Computed values

Task: estimate the DFT-PBEsol result for Ba5In (P4/mmm, no. 123) (+2.4% biaxial strain in the (100) plane) (remark: without LO-TO splitting).
Answer: highest zone-center phonon 84 cm⁻¹

Task: estimate the WC result for LuAl3O6 (R3).
Answer: electron effective mass 0.39 electron masses

Task: estimate the hybrid DFT (HSE06) result for AgCu8 (I4/mmm) (+0.8% biaxial strain in the (001) plane).
Answer: volume 13 Å³ per atom

Task: estimate the DFT-PBEsol result for TaMoC2 (P-6, no. 174).
Answer: density of states within about 0.4 eV of the Fermi level 0.408 states/eV per atom, shear modulus (Hill average) 131.1 GPa, Young's modulus (Hill average) 343.1 GPa, elastic constant C11 444.9 GPa, elastic constant C12 225.0 GPa and elastic constant C13 179.9 GPa